Relaxed structures from a DFT study of an O vacancy near the interface of orthorhombic Hf0.5Zr0.5O2(100) on amorphous Al2O3

They can include metastable forms and reference structures, such as a clean host or a free molecule. Learned potentials proposed many of the starting structures, and made any amorphous part.

A periodic cell (Al54Hf25O180Zr25, charge -1, net moment 1 μB), relaxed in HSE06:
284
Lattice="11.3069 0 0 0.0483 11.343 0 0 0 24.4208" pbc="T T T"
O 6.201 1.603 0.099
O 7.11 3.973 0.071
O 3.602 8.2 0.099
O 7.533 8.662 0.103
O 4.474 10.784 0.101
O 1.382 3.407 0.171
O 4.697 4.492 0.24
O 8.616 6.1 0.17
O 10.08 10.079 0.41
O 8.954 2.181 0.473
O 11.123 6.445 0.497
O 1.792 10.99 0.535
Zr 6.396 11.12 0.951
Zr 1.899 1.661 1.15
Zr 4.101 6.415 1.062
Zr 8.876 4.251 1.155
Hf 1.085 5.115 1.407
Zr 11.229 8.266 1.366
Hf 9.858 0.602 1.539
Hf 5.53 3.056 1.464
Hf 7.554 7.21 1.509
Hf 3.212 9.734 1.469
O 3.778 1.84 1.803
O 8.138 10.952 1.964
O 10.654 4.076 2.085
O 5.913 6.189 2.234
O 0.395 1.135 2.469
O 2.832 5.577 2.55
O 9.444 7.919 2.452
O 5.076 10.226 2.469
O 7.306 3.417 2.564
O 6.059 1.222 2.703
O 3.834 8.04 2.696
O 1.617 3.38 2.79
O 8.35 5.666 2.796
O 10.526 10.288 2.879
O 0.329 6.511 3.043
O 7.083 8.549 3.099
O 2.665 10.993 3.104
O 9.386 1.781 3.196
O 4.891 3.931 3.239
Zr 4.353 0.65 3.713
Zr 2.082 7.443 3.668
Zr 8.776 9.65 3.701
Zr 11.141 2.876 3.769
Zr 6.57 5.129 3.854
Hf 7.559 1.853 4.071
Hf 3.061 4.088 4.118
Hf 9.849 6.389 4.074
Hf 5.308 8.664 4.084
Hf 0.818 10.822 4.061
O 3.198 2.025 4.642
O 7.731 11.126 4.636
O 10.014 4.342 4.66
O 5.447 6.627 4.698
O 0.927 8.84 4.668
O 0.162 1.259 5.104
O 2.398 5.824 5.135
O 9.196 8.108 5.107
O 4.699 10.409 5.117
O 6.948 3.54 5.186
O 5.819 1.308 5.378
O 1.309 3.537 5.408
O 8.091 5.836 5.378
O 3.579 8.14 5.376
O 10.375 10.358 5.45
O 8.861 2.038 5.818
O 4.358 4.313 5.841
O 11.106 6.567 5.809
O 6.624 8.87 5.797
O 2.101 11.077 5.821
Zr 1.95 1.767 6.378
Zr 8.755 4.089 6.396
Zr 4.209 6.377 6.383
Zr 11.01 8.624 6.399
Zr 6.513 10.906 6.382
Hf 9.991 0.611 6.702
Hf 5.494 2.881 6.738
Hf 0.971 5.151 6.704
Hf 7.755 7.427 6.709
Hf 3.264 9.693 6.731
O 3.781 1.725 7.306
O 10.58 3.997 7.306
O 6.068 6.277 7.257
O 1.535 8.599 7.311
O 8.314 10.836 7.319
O 0.456 1.114 7.723
O 2.735 5.67 7.716
O 7.264 3.418 7.754
O 9.517 7.957 7.771
O 5.051 10.21 7.796
O 6.144 1.158 8.04
O 8.445 5.678 7.985
O 3.895 7.961 8.008
O 10.646 10.205 8.04
O 1.611 3.395 8.051
O 0.385 6.308 8.445
O 9.412 1.777 8.478
O 4.907 3.984 8.494
O 7.169 8.53 8.454
O 2.695 10.823 8.499
Zr 4.389 0.587 9.035
Zr 11.112 2.869 9.032
Zr 6.625 5.163 9
Zr 2.123 7.386 9.003
Zr 8.851 9.717 9.072
Hf 9.886 6.398 9.342
Hf 0.831 10.817 9.29
Hf 7.615 1.856 9.407
Hf 3.098 4.012 9.353
Hf 5.386 8.58 9.4
O 5.386 6.542 9.835
O 3.213 1.977 9.947
O 0.951 8.818 9.931
O 10.085 4.374 9.998
O 7.73 11.178 9.982
O 2.457 5.737 10.244
O 0.212 1.196 10.293
O 7.043 3.595 10.338
O 9.309 8.123 10.419
O 8.074 5.891 10.543
O 4.753 10.338 10.513
O 10.32 10.438 10.635
O 5.75 1.352 10.717
O 1.318 3.485 10.716
O 3.535 8.066 10.67
O 6.788 8.903 11.01
O 8.905 2.031 11.162
O 4.374 4.245 11.235
O 11.132 6.622 11.174
O 2.125 10.931 11.2
Zr 1.882 1.565 11.52
Zr 8.632 4.164 11.644
Zr 4.108 6.282 11.637
Zr 11.067 8.761 11.646
Zr 6.524 10.865 11.694
Hf 0.806 5.063 11.878
Hf 7.88 7.421 11.958
Hf 3.397 9.545 12.117
Hf 10.017 0.618 12.168
Hf 5.328 2.733 12.216
O 5.907 6.847 12.344
O 10.459 4.137 12.653
O 2.353 5.937 12.732
O 8.447 10.69 12.713
O 3.414 1.986 12.764
O 1.508 8.543 12.796
O 0.391 1.653 12.921
O 7.102 3.383 12.959
O 8.318 5.711 13.096
O 9.683 8.091 13.129
O 11.123 10.36 13.114
O 6.104 0.91 13.21
O 5.209 9.793 13.194
O 3.82 7.709 13.439
O 7.396 8.259 13.83
O 9.435 1.983 13.902
Al 10.971 2.992 13.94
O 1.369 3.881 13.916
Al 5.634 7.809 13.892
O 2.875 10.441 13.908
O 4.409 3.803 14.149
Al 2.113 7.168 14.051
Al 8.681 9.511 14.077
Al 2.888 2.905 14.193
Al 1.204 9.915 14.196
Al 7.924 2.731 14.355
O 0.314 6.382 14.476
Al 7.688 5.746 14.744
Al 10.179 7.362 14.74
Al 6.406 0.323 14.836
O 5.935 6.084 14.795
Al 4.221 9.945 15.01
Al 4.477 5.18 15.206
O 1.59 8.429 15.296
O 7.786 10.546 15.268
O 8.103 4.142 15.409
Al 0.968 4.972 15.405
O 2.759 5.823 15.358
O 10.042 9.056 15.403
O 7.017 1.801 15.487
O 5.282 8.524 15.498
O 2.341 2.095 15.552
O 10.809 3.877 15.588
O 0.781 10.97 15.643
O 8.923 6.606 15.734
O 5.075 11.317 15.809
Al 1.663 0.895 16.513
O 3.25 9.931 16.533
Al 11.023 9.959 16.595
Al 9.374 3.991 16.657
O 4.447 4.905 16.959
Al 6.126 8.149 17.007
Al 2.215 8.64 16.957
Al 8.218 10.303 16.963
Al 7.339 1.989 17.183
O 1.168 5.237 17.226
O 9.09 2.327 17.275
O 7.862 8.63 17.336
O 6.654 6.463 17.436
O 9.821 10.9 17.444
Al 2.922 5.667 17.487
Al 4.349 10.998 17.499
Al 8.561 6.88 17.689
O 7.316 0.299 17.76
O 0.474 1.371 17.757
O 3.094 7.385 17.78
O 0.723 9.167 17.821
O 2.794 0.63 17.856
O 6.456 3.237 17.857
Al 5.942 4.864 17.916
O 5.351 9.42 17.938
O 9.001 5.081 17.989
Al 10.115 1.197 18.208
O 10.334 7.156 18.27
Al 0.214 5.856 18.601
O 5.066 0.311 19.001
Al 1.645 1.072 19.179
O 3.107 5.339 19.304
Al 0.05 8.339 19.329
Al 6.894 0.111 19.473
O 1.219 7 19.492
Al 5.003 9.215 19.625
O 1.671 2.831 19.743
O 5.867 4.935 19.683
O 7.992 6.805 19.729
O 10.188 2.103 19.77
O 10.855 4.728 19.777
Al 3.06 7.242 19.775
O 5.002 7.474 19.868
O 3.226 9.198 19.854
O 8.764 0.166 20.049
Al 9.046 5.14 19.974
O 0.531 11.173 19.989
O 9.837 8.907 20.146
Al 3.045 3.872 20.247
O 4.447 2.833 20.346
O 8.122 3.7 20.319
O 6.803 1.64 20.358
Al 0.078 3.191 20.413
Al 6.317 6.457 20.356
O 6.411 10.025 20.361
O 2.765 0.535 20.508
Al 4.444 1.076 20.451
Al 6.275 3.385 20.509
Al 8.592 1.972 20.643
Al 10.248 10.589 20.686
Al 2.053 10.235 20.764
O 0.832 8.929 21.008
Al 8.923 7.702 21.173
O 9.325 5.988 21.577
O 3.047 7.169 21.796
O 2.494 4.288 21.926
O 4.999 0.291 21.97
O 7.736 8.713 22.042
O 0.207 2.756 22.121
O 6.421 6.254 22.091
Al 6.334 10.29 22.12
O 6.241 3.526 22.31
O 8.735 2.061 22.406
O 0.473 6.364 22.445
O 2.777 10.097 22.43
O 10.32 10.548 22.434
Al 0.278 8.122 22.466
Al 2.128 5.901 22.631
O 5.296 8.892 22.551
Al 3.596 8.555 22.8
Al 1.779 2.983 22.927
O 9.862 7.989 22.88
Al 3.638 0.143 23.115
Al 6.589 7.779 23.122
Al 10.063 6.006 23.318
O 2.718 1.6 23.393
Al 7.315 2.505 23.431
Al 10.18 2.467 23.426
Al 6.046 4.99 23.437
O 7.427 10.859 23.413
Al 8.858 9.563 23.454
O 10.027 4.219 23.78
O 0.819 8.906 23.923
Al 0.236 10.659 23.871
O 11.129 1.097 24.238
O 2.448 5.803 24.343
O 5.893 6.694 24.339

A periodic cell (Al54Hf25O180Zr25, charge -2), relaxed in HSE06:
284
Lattice="11.3069 0 0 0.0483 11.343 0 0 0 24.4208" pbc="T T T"
O 6.224 1.63 0.113
O 7.131 4.006 0.068
O 3.604 8.22 0.096
O 7.539 8.643 0.078
O 1.401 3.353 0.23
O 4.7 4.498 0.2
O 8.646 6.109 0.187
O 4.473 10.81 0.152
O 10.064 10.04 0.405
O 8.943 2.197 0.459
O 11.16 6.445 0.491
O 1.732 10.912 0.541
Zr 6.364 11.153 0.965
Zr 4.103 6.432 1.055
Zr 1.963 1.543 1.221
Zr 8.88 4.266 1.179
Zr 11.204 8.229 1.347
Hf 1.1 5.045 1.414
Hf 9.85 0.601 1.522
Hf 5.543 3.118 1.463
Hf 7.549 7.219 1.514
Hf 3.13 9.668 1.579
O 3.85 1.96 1.786
O 8.13 10.934 1.961
O 10.656 4.108 2.102
O 5.957 6.107 2.189
O 0.318 1.218 2.403
O 9.431 7.945 2.438
O 2.796 5.598 2.527
O 4.998 10.249 2.539
O 7.327 3.435 2.576
O 3.976 7.906 2.628
O 6.08 1.231 2.7
O 1.619 3.387 2.837
O 8.374 5.691 2.808
O 2.556 0.073 2.899
O 10.56 10.297 2.864
O 0.336 6.591 3.003
O 7.061 8.561 3.088
O 9.364 1.778 3.185
O 4.9 3.96 3.263
Zr 4.355 0.718 3.685
Zr 2.124 7.544 3.659
Zr 8.789 9.663 3.686
Zr 11.138 2.842 3.775
Zr 6.584 5.152 3.866
Hf 0.935 10.677 3.994
Hf 7.563 1.868 4.076
Hf 3.063 4.127 4.124
Hf 9.887 6.396 4.07
Hf 5.268 8.713 4.076
O 7.731 11.129 4.635
O 3.244 2.083 4.691
O 10.013 4.343 4.657
O 5.457 6.641 4.695
O 0.805 8.744 4.675
O 0.188 1.262 5.104
O 2.408 5.855 5.147
O 9.18 8.107 5.1
O 4.682 10.464 5.139
O 6.956 3.554 5.194
O 5.84 1.33 5.383
O 1.316 3.553 5.423
O 8.096 5.841 5.388
O 3.586 8.153 5.377
O 10.362 10.351 5.439
O 8.878 2.045 5.813
O 11.072 6.54 5.836
O 6.604 8.885 5.801
O 2.112 11.049 5.762
O 4.367 4.338 5.859
Zr 1.944 1.769 6.343
Zr 8.765 4.099 6.388
Zr 4.214 6.387 6.374
Zr 10.986 8.623 6.407
Zr 6.515 10.92 6.371
Hf 10.017 0.606 6.666
Hf 5.491 2.89 6.732
Hf 0.98 5.16 6.701
Hf 7.742 7.436 6.692
Hf 3.281 9.706 6.729
O 3.78 1.717 7.313
O 10.586 4 7.315
O 6.07 6.282 7.264
O 1.538 8.605 7.303
O 8.317 10.842 7.319
O 0.468 1.105 7.721
O 2.741 5.678 7.728
O 7.264 3.421 7.753
O 9.497 7.96 7.775
O 5.059 10.217 7.812
O 6.147 1.166 8.043
O 8.446 5.678 7.991
O 3.899 7.971 8.006
O 10.647 10.206 8.036
O 1.615 3.396 8.053
O 9.42 1.779 8.476
O 4.909 3.983 8.506
O 0.385 6.321 8.453
O 7.165 8.537 8.459
O 2.694 10.829 8.489
Zr 4.391 0.599 9.026
Zr 11.112 2.871 9.021
Zr 6.626 5.166 8.995
Zr 2.124 7.395 8.992
Zr 8.846 9.725 9.058
Hf 3.094 4.02 9.348
Hf 9.88 6.401 9.337
Hf 0.83 10.822 9.28
Hf 7.622 1.861 9.392
Hf 5.384 8.588 9.398
O 5.384 6.546 9.84
O 0.95 8.823 9.931
O 3.218 1.985 9.956
O 10.092 4.378 10.005
O 7.728 11.183 9.984
O 2.455 5.743 10.248
O 0.214 1.196 10.294
O 7.053 3.596 10.335
O 9.305 8.127 10.418
O 8.074 5.892 10.547
O 4.751 10.343 10.523
O 10.318 10.441 10.631
O 5.751 1.358 10.719
O 1.32 3.487 10.716
O 3.532 8.071 10.673
O 6.782 8.904 11.02
O 8.908 2.033 11.165
O 4.375 4.249 11.249
O 11.128 6.627 11.179
O 2.127 10.932 11.201
Zr 1.885 1.568 11.514
Zr 8.635 4.163 11.64
Zr 4.106 6.285 11.635
Zr 11.065 8.762 11.638
Zr 6.526 10.869 11.688
Hf 0.802 5.065 11.872
Hf 7.877 7.42 11.956
Hf 3.398 9.549 12.117
Hf 10.022 0.618 12.158
Hf 5.323 2.729 12.216
O 5.906 6.842 12.351
O 10.461 4.136 12.659
O 2.348 5.936 12.733
O 8.448 10.691 12.71
O 3.411 1.98 12.774
O 1.505 8.541 12.799
O 0.394 1.651 12.919
O 7.099 3.381 12.961
O 8.319 5.707 13.101
O 9.678 8.087 13.124
O 11.12 10.357 13.112
O 6.101 0.908 13.21
O 5.207 9.793 13.21
O 3.819 7.706 13.442
O 7.393 8.258 13.829
O 9.44 1.977 13.902
Al 10.975 2.987 13.939
O 1.369 3.879 13.919
Al 5.633 7.805 13.896
O 2.871 10.438 13.912
Al 2.111 7.166 14.05
Al 8.681 9.507 14.068
Al 2.879 2.893 14.203
O 4.402 3.788 14.171
Al 1.2 9.91 14.193
Al 7.927 2.721 14.348
O 0.307 6.376 14.485
Al 7.687 5.724 14.748
Al 10.167 7.351 14.733
Al 6.4 0.312 14.831
O 5.934 6.069 14.802
Al 4.219 9.938 15.01
Al 4.47 5.174 15.212
O 1.59 8.424 15.297
O 7.777 10.533 15.26
O 8.116 4.123 15.418
Al 0.968 4.966 15.406
O 2.756 5.822 15.359
O 10.038 9.044 15.396
O 7.025 1.787 15.48
O 5.278 8.513 15.506
O 2.306 2.094 15.561
O 10.815 3.858 15.598
O 0.772 10.963 15.641
O 8.911 6.601 15.733
O 5.067 11.315 15.81
Al 1.623 0.897 16.526
O 3.251 9.922 16.537
Al 11.015 9.947 16.589
Al 9.383 3.95 16.675
O 4.437 4.897 16.968
Al 6.115 8.138 17.018
Al 2.215 8.632 16.957
Al 8.208 10.285 16.953
Al 7.34 1.976 17.175
O 1.171 5.229 17.23
O 9.085 2.297 17.321
O 7.85 8.615 17.334
O 6.647 6.448 17.443
O 9.806 10.869 17.434
Al 2.919 5.66 17.503
Al 4.336 11 17.499
O 7.29 0.281 17.736
Al 8.56 6.867 17.68
O 0.434 1.337 17.783
O 6.448 3.224 17.839
O 3.096 7.379 17.785
O 0.722 9.163 17.816
O 2.774 0.627 17.854
Al 5.936 4.848 17.919
O 5.348 9.421 17.947
O 9.016 5.069 17.986
Al 10.073 1.137 18.299
O 10.334 7.152 18.257
Al 0.212 5.854 18.597
O 5.054 0.326 19.001
Al 1.627 1.073 19.183
O 3.107 5.336 19.322
Al 0.045 8.335 19.318
Al 6.877 0.124 19.447
O 1.219 7 19.482
Al 5.011 9.21 19.637
O 1.682 2.836 19.743
O 5.863 4.919 19.684
O 7.996 6.793 19.719
O 10.218 2.14 19.809
O 10.866 4.74 19.788
Al 3.059 7.239 19.787
O 8.831 0.203 19.933
O 5.009 7.468 19.864
O 3.232 9.194 19.863
Al 9.053 5.136 19.969
O 0.522 11.165 19.995
O 9.828 8.896 20.133
O 8.118 3.705 20.305
Al 3.054 3.867 20.27
Al 6.322 6.444 20.349
O 6.833 1.629 20.36
O 4.455 2.823 20.363
Al 0.108 3.215 20.446
O 6.423 10.044 20.355
O 2.749 0.531 20.503
Al 4.423 1.066 20.463
Al 6.282 3.374 20.526
Al 8.614 1.995 20.641
Al 10.249 10.571 20.678
Al 2.052 10.23 20.77
O 0.824 8.924 20.997
Al 8.919 7.69 21.175
O 9.316 5.972 21.575
O 3.042 7.164 21.797
O 4.989 0.283 21.971
O 2.511 4.268 21.954
O 7.732 8.715 22.024
O 0.241 2.769 22.148
O 6.428 6.255 22.081
Al 6.33 10.296 22.12
O 6.268 3.522 22.317
O 8.755 2.066 22.398
O 0.473 6.339 22.425
Al 0.272 8.094 22.446
O 2.775 10.094 22.43
O 10.275 10.522 22.421
O 5.289 8.894 22.526
Al 2.13 5.889 22.64
Al 3.589 8.555 22.81
O 9.857 7.965 22.861
Al 1.802 2.962 22.988
Al 3.648 0.117 23.147
Al 6.584 7.785 23.113
Al 10.065 5.993 23.316
O 2.721 1.559 23.424
Al 10.198 2.464 23.43
Al 6.052 4.995 23.432
O 7.413 10.859 23.417
Al 7.358 2.517 23.462
Al 8.843 9.555 23.452
O 10.045 4.218 23.79
O 0.799 8.875 23.896
Al 0.211 10.627 23.865
O 11.088 1.054 24.198
O 5.89 6.706 24.325
O 2.43 5.8 24.35
